Simulation summary

Formula	Space group	Method	Real part of the refractive index for E ∥ a at 589 nm	n$_{b}$(589 nm)	Refractive index along the c axis at 589 nm
In3AlF6	Fmmm	r2SCAN shifted to the HSE06 gap	3.74	2.08	2.23
RbLiCl2	Cmcm	r2SCAN+rVV10 shifted to the HSE06 gap	1.60	1.61	1.60